DFT results

Sc3Rh2In4 in P-6, Cd dopant on an In site (12-fold site), 1 out of 12; N12; density of states within about 0.4 eV of the Fermi energy 0.570 states/eV per atom
Ta2MoSi2C5 in P3m1, Nb substituting for Ta (site 1 of 2), 25% Nb; v2-sregTM; density of states within about 0.4 eV of the Fermi energy 0.434 states/eV per atom
Pd3Au8 in C2/m; mBEEF; density of states within about 0.4 eV of the Fermi energy 0.325 states/eV per atom
TaVMo6 in P4/mmm, neutral vanadium-on-Mo antisite defect (site 2 of 3), periodic cell with 32 atoms; LDA; density of states within about 0.4 eV of the Fermi energy 0.570 states/eV per atom